First-principles data

Formula & Space group & System & Theory & Remark & Result \\
\hline
SiH$_{3}$Cl(ads) → SiH$_{2}$Cl(ads) + H(ads) on Si-terminated IrSi(011), axes b < a < c, at an F precoverage of 5.1 nm⁻² & - & surface cell area 1.57 nm² & rev-vdW-DF2 & this method missed its lab check on clean surfaces' barriers; any barrier to entering the layer is left out & apparent activation energy relative to the gas-phase reactant -0.52 eV \\
In-Zn-O in the amorphous phase (In:Zn at. ratio 1:1) & - & O atom (neighbours Zn at 1.99 Å (which has 4 O), Zn at 2.01 Å (3 O), In at 2.10 Å (4 O), Zn at 2.32 Å (4 O); 2.94 Å from the defect) at interstitial H (charge -1; as H on metal; nearest metals Zn at 1.6 Å, In at 2.0 Å, In at 2.7 Å, Zn at 2.7 Å and Zn at 2.8 Å) & DFT (r2SCAN) & such values missed their lab check; a learned potential made the glass; usually not the lowest form at this charge; includes a lasting rearrangement of the glass & nuclear quadrupole coupling constant C_Q of ¹⁷O 3.83 MHz; electric field gradient asymmetry parameter 0.35 \\
adsorbate-free Ge(100) reconstructed p(2×2) with buckled dimers & - & reaction ZnEt* → Zn* + Et* (further dissociation; following ZnEt2 → ZnEt* + Et*; the grafted Zn is bonded to one Ge of the surface), 1.28 nm² surface cell & r2SCAN+rVV10 & not checked against measurements & activation energy E$_{a}$ 0.41 eV; activation energy of the reverse reaction 0.87 eV \\
wurtzite ZnO & P63mc & Mo on Zn's site, charge +3, spin 1/2, about Cs symmetry, nucleus: Zn with 4 O at 1.95 to 2.09 Å, 3.46 Å from the atom with the most spin, mean of 2 alike & hybrid DFT (HSE06) & the isotropic part lacks core polarization & isotropic hyperfine coupling constant of ⁶⁷Zn 8.00 MHz; ⁶⁷Zn dipolar hyperfine coupling T (A∥ = a$_{iso}$ + 2T) 0.60 MHz \\
hydroxylated anatase TiO2(001), with 4.7 terminal OH per nm² & - & surface Ti atom (bonded to 5 O, and to O of the adsorbate; 1.6 Å below the adsorbate-free surface's top heavy atom; one of 3 alike) beside intact adsorbed Hf(OMe)4, coverage 0.78 per nm² & r2SCAN ΔSCF on r2SCAN+rVV10 geometries & its lab check passed, but had no case like this; the real surface's full reconstruction is left out; its calibration, in a metal, may not carry over; less sure for a transition metal in a compound & E$_{B}$(Ti 2p3/2) (adsorbate-free surface E$_{vac}$ = 0, calibrated to one experimental line) 463.40 eV \\
monoclinic HfO$_{2}$($\bar{1}$11) surface, hydroxylated to 2.3 terminal OH nm⁻² and 2.3 bridging OH nm⁻², with 2.3 H$_{2}$O nm⁻² & - & reaction O-H* + Sn(NMe2)4 → O-Sn(NMe2)3* + HNMe2 (first ligand exchange), 1.31 nm² surface cell & RPBE//r2SCAN+rVV10 & r2SCAN+rVV10 missed its lab check on barriers; a barrierless path may exist; the path ends above the lowest product, and the step's own rise may be far lower & ΔE‡_overall, largest rise from any state to a subsequent one, desorption step included 1.04 eV \\
one Zr atom on free-standing monolayer 1T-SnS2 with two S vacancies, one in each face and as close as they can be & - & - & rev-vdW-DF2 on r2SCAN+rVV10 geometries & not checked against measurements; a trap on the path costs more to leave & activation energy for penetration of the sheet from the site where it lands 1.43 eV \\
In-Zn-O in the amorphous phase (In:Zn at. ratio 1:2) & - & mean spectrum of 8 random O atoms, defect-free, melt-quenched sample 1, broadened by 1 eV, energy scale aligned to the experimental peak of ZnO & r2SCAN with half a core hole & such values missed their lab check; a learned potential made the glass & O K-edge XANES onset energy at σ = 0.25 Mb 531.38 eV; O K-edge XAS centroid (528–548 eV) 538.50 eV; position of the 1st of 2 absorption peaks at the O K edge 534.2 eV; O K-edge absorption peak energy (2nd of 2 peaks) 537.1 eV \\